Calculated properties

CaLaPTe in R3m / SevenNet-0 (machine-learned potential) / min. optical phonon freq. at Γ (imag. as negative): 82.13 cm^-1
Zr4LiC2Bi in P-6m2 / MACE-MPA-0 (machine-learned potential) / min. optical phonon freq. at Γ (imag. as negative): 46.96 cm^-1
RbVN2 in Fd-3m / PET-OMat-S+D3(BJ) (machine-learned potential) / min. optical phonon freq. at Γ (imag. as negative): -102.9 cm^-1
Ag2Al5 in C2/m / DFT-PBEsol / min. optical phonon freq. at Γ (imag. as negative): 44.52 cm^-1
C6H12N4O8Si in P-1 / rVV10 / min. optical phonon freq. at Γ (imag. as negative): 32.06 cm^-1
Fe5Pd in P-3m1 / EAM (force field) / min. optical phonon freq. at Γ (imag. as negative): 50.17 cm^-1
AgHf2N3 in P-3m1 / BEEF-vdW / min. optical phonon freq. at Γ (imag. as negative): -47.39 cm^-1
Ru5RhAl6 in Cmmm / PET-OMat-S (machine-learned potential) / min. optical phonon freq. at Γ (imag. as negative): 98.36 cm^-1
CaTiGe2O7 in C2 / MACE-MPA-0 (machine-learned potential) / min. optical phonon freq. at Γ (imag. as negative): 17.73 cm^-1
Ag2CuAsTe4 in I-4 / PET-MAD-S 1.6 (machine-learned potential) / min. optical phonon freq. at Γ (imag. as negative): 27.67 cm^-1
copper germanium telluride in Cm / MACE-MPA-0 (machine-learned potential) / min. optical phonon freq. at Γ (imag. as negative): 39.14 cm^-1
AuCu2Li in I-4m2 / DFT-PBEsol / min. optical phonon freq. at Γ (imag. as negative): 108.4 cm^-1
NbCr3Al2C2 in P3m1 / DFT-HSE06 / min. optical phonon freq. at Γ (imag. as negative): 103.1 cm^-1
C51H33Cl3O4S4 in P1, at 2 GPa / rVV10 / min. optical phonon freq. at Γ (imag. as negative): 44.71 cm^-1
Zr3ScPt4Pd8 in I4/mmm / PET-OMat-S (machine-learned potential) / min. optical phonon freq. at Γ (imag. as negative): 87.54 cm^-1
MgZrPdAg in F-43m / PET-OMat-S (machine-learned potential) / min. optical phonon freq. at Γ (imag. as negative): 71.18 cm^-1